DFT results

orthorhombic TmPdSn (Pnma, No. 62) / r2SCAN / shear modulus: 40 GPa / Young's modulus: 106 GPa
tetragonal SrTiN2 (P4/nmm, No. 129) / r2SCAN / shear modulus: 56 GPa / Young's modulus: 148 GPa
W5Si3 (I4/mcm) / r2SCAN / shear modulus: 107 GPa / Young's modulus: 284 GPa
orthorhombic Ho5NiBi2 (Pnma, No. 62) / r2SCAN+rVV10 / shear modulus: 35 GPa / Young's modulus: 89 GPa
olivine-type LiScSiO4 / r2SCAN / shear modulus: 70 GPa / Young's modulus: 174 GPa
La3Cu28SiO48 (P1) / r2SCAN+U / shear modulus: 85 GPa / Young's modulus: 220 GPa
cubic Tb2Hf2O7 (Fd-3m, No. 227) / r2SCAN / shear modulus: 105 GPa / Young's modulus: 264 GPa
orthorhombic V4P3 (Cmcm, No. 63) / r2SCAN / shear modulus: 110 GPa / Young's modulus: 269 GPa
Ag8MnHf4O4(PO4)7 (P1) / r2SCAN / shear modulus: 23 GPa / Young's modulus: 60 GPa
monoclinic MnBO3 (C2/c, No. 15) / r2SCAN+U / shear modulus: 76 GPa / Young's modulus: 196 GPa
tetragonal Nd4GeSe3 (I4/mmm, No. 139) / r2SCAN+rVV10 / shear modulus: 46 GPa / Young's modulus: 115 GPa
monoclinic Sc3IrC4 (C2/m, No. 12) / r2SCAN / shear modulus: 132 GPa / Young's modulus: 325 GPa
monoclinic Mg2CdS3 (Cc, No. 9) / r2SCAN+rVV10 / shear modulus: 19 GPa / Young's modulus: 52 GPa
MgB12C2 (Imma) / r2SCAN / shear modulus: 227 GPa / Young's modulus: 514 GPa
monoclinic Ti3Te4 (C2/m, No. 12) / r2SCAN / shear modulus: 34 GPa / Young's modulus: 84 GPa
triclinic Hf2MoO6 (P-1, No. 2) / r2SCAN+rVV10 / shear modulus: 116 GPa / Young's modulus: 300 GPa